Simulation summary

Crystal, Case, Functional, Remark, Result
low-density amorphous InGaZnO₄ (5.24 g/cm³), "In atom (neighbours O at 2.03, 2.09, 2.14, 2.19 and 2.34 Å; H at 2.29 Å; nearest metal Ga at 2.99 Å; 2.29 Å from the defect) at interstitial H (charge 0; as H on metal; nearest metals In at 2.3 Å, Ga at 3.1 Å, In at 3.1 Å, Zn at 3.2 Å and In at 3.2 Å)", HSE06 on r2SCAN geometries, a learned potential made the glass; this form is never the stable one in HSE06, net s spin on the atom (in its PAW sphere) -0.008 electrons; net p spin on the atom (in its PAW sphere) 0.001 electrons; net d spin on the atom (in its PAW sphere) 0.011 electrons
"NbF₅ + CH₃ → NbF₄ + CH₃F (abstraction, gas phase)", -, ωB97M-V//ωB97X-D3(BJ), this method missed its lab check on activation energies, "activation enthalpy at 298 K (from separated reactants, doublet path) 103.5 kJ/mol"
a bilayer of GaSe-type In2SSe (Se-In-In-S from the bottom) on InSe in AbbA CaaC stacking, "sites lettered from the bottom, anions in capitals, strained to a common lattice", optB86b-vdW, not checked against measurements, calculated band gap 1.08 eV
β-Si₃N₄ (0001) slab with 6.0 surface NH₂ and 6.0 surface NH per square nanometer, "etch step (*N)SiF3 + HCOOH(g) → *NH + SiF3(OCHO)(g) (HCOOH breaking the last Si-N back bond; once the site has reacted with 2 HF), in-plane supercell area: 1.50 nm2", transition-state theory on RPBE//r2SCAN+rVV10, r2SCAN+rVV10 missed its lab check on barriers, "log10 of the rate of crossing the barrier in s⁻¹ (from the gas at 1 Torr, per free site, 25 °C) -15.2; log10 of the rate of crossing the barrier in s⁻¹ (from the gas at 1 Torr, per free site, 250 °C) -8.7; log10 of the rate of crossing the barrier in s⁻¹ (from the gas at 1 Torr, per free site, 600 °C) -5.1; log10 of the rate constant of crossing the barrier in s⁻¹ (from the adsorbed state, 25 °C) -6.5; log10 of the rate constant of crossing the barrier in s⁻¹ (from the adsorbed state, 250 °C) 1.0"
the gas-phase dissociative ionization e⁻ + n-C3F7I → CF2ICF2⁺ + CF3 + 2 e⁻, parent molecule: heptafluoro-1-iodopropane, PBE0-D3(BJ)//ωB97X-D3(BJ), -, thermochemical threshold energy at 0 K 12.02 eV
monoclinic (P21/c) HfO2 with Bi on 6.25% of the cation sites and compensating vacancies on 1.56% of the O sites, "stress-free, one quasi-random Hf30Bi2O63 cell", DFT (PBEsol), not checked against measurements, energy relative to the polar Pca21 phase -40.3 meV per formula unit
"Hf₀.₅Zr₀.₅O₂:Ti (Pca2₁, Ti on 6.25% of cation sites)", "no applied stress, Hf₁₅Zr₁₅Ti₂O₆₄ quasirandom supercell (one configuration), homogeneous reversal via polar-spacer layer interchange", HSE06 on r2SCAN+rVV10 geometries, "not checked against measurements; may be too low, as this method's own top may lie elsewhere; another path to the same state is lower", switching barrier 27.0 meV per formula unit
the gas-phase dissociative ionization e⁻ + PH2(NCO) → PH2⁺ + NCO + 2 e⁻, -, r2SCAN-D4//ωB97X-D3(BJ), not checked against measurements, thermochemical threshold energy at 0 K 13.55 eV